Computed values

| Compound | System | Theory | Remark | Isotropic ¹⁷O hyperfine coupling [MHz] | Principal ¹⁷O hyperfine value (smallest in size) [MHz] | Principal ¹⁷O hyperfine value (middle in size) [MHz] | Principal ¹⁷O hyperfine value (largest in size) [MHz] |
|---|---|---|---|---|---|---|---|
| a-InGaZnO4 (cooling rate 3 K/ps) | O atom (neighbours Ga at 1.80 Å (which has 2 O), Ga at 1.87 Å (4 O), In at 2.24 Å (6 O); 2.74 Å from the defect) at an O vacancy holding one H (charge 0; as H on metal; the missing O was bonded to 2 In and 1 Ga; nearest metals Ga at 1.7 Å, In at 2.0 Å, In at 2.4 Å, Ga at 3.3 Å and Zn at 3.4 Å) | r²SCAN | not checked against measurements; a learned potential made the glass; it may ionize in a larger cell; this form is never the stable one in HSE06 | -17.0 | -5.3 | -5.6 | -40.1 |
| a-In–Ga–Zn–O with cation ratio In:Ga:Zn = 2:3:1 | O atom (neighbours Ga at 1.85 Å (which has 4 O), Ga at 1.85 Å (5 O), In at 2.12 Å (3 O); 4.66 Å from the defect) at an O vacancy holding one H (charge 0; as H on metal; the missing O was bonded to 1 In and 2 Ga; nearest metals Ga at 1.8 Å, Ga at 2.0 Å, In at 2.5 Å, In at 2.6 Å and Ga at 3.5 Å) | LAK on r2SCAN geometries | not checked against measurements; a learned potential made the glass; it may ionize in a larger cell; this form is never the stable one in HSE06 | -85.0 | -76.0 | -77.0 | -100 |